According to GGA-PBEsol, Pb₂CuTeO₆ (space group I4/m) has a net magnetic moment μ of 0.10 μ_B/atom.
According to GGA-PBEsol, Li3CaMnN3 (space group R-3) has a net magnetic moment μ of 0.00 μ_B/atom.
At the r²SCAN level, SmCo₂Al₃ intermetallic (space group P6/mmm) (biaxial ε_∥ = +0.5%, (0001) plane) (remark: doubtful: the run may have ended in a false, metastable or unconverged electronic or spin state) shows a net magnetic moment μ of 1.26 μ_B/atom.
According to GGA-PBEsol, BaFe₂TiO₆ (barium iron titanium oxide) (space group P4/mmm) (cell parameters taken from BaFe₂ZrO₆) (remark: doubtful) has a net magnetic moment μ of 0.50 μ_B/atom.
At the GGA-PBEsol level, Mn (space group Fmmm) (at 20 GPa) shows a net magnetic moment μ of 0.00 μ_B/atom.
At the GGA-PBEsol level, CdCrSe₂ (cadmium chromium selenide) (space group R3m) shows a net magnetic moment μ of 1.00 μ_B/atom.
At the GGA-PBEsol level, MoCoSi (molybdenum cobalt silicide) (space group F4̄3m) shows a net magnetic moment μ of 0.19 μ_B/atom.
At the optB88-vdW level, L12 FeNi₃ (space group Pm3̄m) (uniaxially strained by +1.5% along [001]) shows a net magnetic moment μ of 1.16 μ_B/atom. In experiments on unstrained FeNi3 (Cu3Au type, Pm-3m), the saturation moment per atom is 1.2 μB (0 K, ordered state).
At the rev-vdW-DF2 level, nickel fluosilicate (NiSiF₆) (space group P4/mmm) shows a net magnetic moment μ of 0.15 μ_B/atom.
At the GGA-PBEsol level, Fe₅Co₂ intermetallic (space group Fmmm) (biaxial ε_∥ = +2.4%, (001) plane) shows a net magnetic moment μ of 2.28 μ_B/atom.
At the GGA-PBE level, Pb₂RuTaO₆ (lead ruthenium tantalum oxide) (space group P4/mmm) shows a net magnetic moment μ of 0.07 μ_B/atom.
At the GGA-PBE level, Co₇Ga₆Ge₂ (cobalt gallium germanide) (space group Fd3̄m) shows a net magnetic moment μ of 0.04 μ_B/atom.